Calculated properties

PBEsol (partly with r2SCAN force constants) + T-matrix and Boltzmann transport gives Fe at an interstitial site in monoclinic Ga2O3 (q = +3, S = 5/2, without phonon–carrier scattering, n_def = 1×10²⁰ cm⁻³) (remark: the same calculation in r2SCAN missed its lab check on dopants that give free carriers; the defect's scattering is probably a little low; leaves out scattering by the defect's spin or reorientation; the longest shear waves are probably too slow; rough, as a distortion around the defect is nearly unstable) a mean phonon-defect scattering rate from the force-constant change alone (1 THz) of 3.0 ns⁻¹.

r2SCAN + T-matrix and Boltzmann transport gives Si-site Co in 3C-SiC (1 × 10²⁰ cm⁻³ neutral defects, each with 1 unpaired spin) (remark: this method missed its lab check; leaves out scattering by the defect's spin or reorientation; rough, as its spin state depends on the k-points; rough, as a distortion around the defect is nearly unstable) a mean phonon-defect scattering rate from the force-constant change alone (2 THz) of 1900 ns⁻¹, a mean phonon-defect scattering rate from the force-constant change alone (3 THz) of 470 ns⁻¹, a mean phonon-defect scattering rate from the force-constant change alone (4 THz) of 230 ns⁻¹, a mean phonon-defect scattering rate from the force-constant change alone (6 THz) of 140 ns⁻¹, a mean phonon-defect scattering rate from the force-constant change alone (8 THz) of 110 ns⁻¹ and a mean phonon-defect scattering rate from the force-constant change alone (12 THz) of 64 ns⁻¹.